DFT results

ordered TiSi0.5Sn0.5 (space group Pmmm); PET-OMat-S (machine-learned potential) (remark: without LO-TO splitting); maximum zone-center phonon frequency (no LO-TO splitting): 311 cm⁻¹
In2Ge2O7 (indium germanate) (space group Fd-3m), at a pressure of 3 GPa; PBEsol (remark: without LO-TO splitting); maximum zone-center phonon frequency (no LO-TO splitting): 797 cm⁻¹
ordered Hg0.125Cd0.875S0.75Se0.25 (space group Cm); Stillinger-Weber (force field) (remark: without LO-TO splitting); maximum zone-center phonon frequency (no LO-TO splitting): 373 cm⁻¹
ZrSnS4, two-dimensional (2D) nanosheet, uniaxial ΔL/L_0 = +1.6% along the in-plane direction orthogonal to a shortest lattice vector; rev-vdW-DF2 (remark: without LO-TO splitting); maximum zone-center phonon frequency (no LO-TO splitting): 335 cm⁻¹